DFT results

Q: What does r2SCAN give for CuHg (P2₁3)?
A: The theoretical band gap Eg is 0.0 eV.

Q: What does r2SCAN give for Fe2CoNi8 (C2/m)?
A: The theoretical band gap Eg is 0.0 eV.

Task: estimate the HSE06 result for Bi₂HfO₄S (Pc).
Answer: theoretical band gap Eg 1.9 eV

Q: What does HSE06+D3 give for Li₂Zn₂S₃ (R3̄m)?
A: The theoretical band gap Eg is 2.7 eV.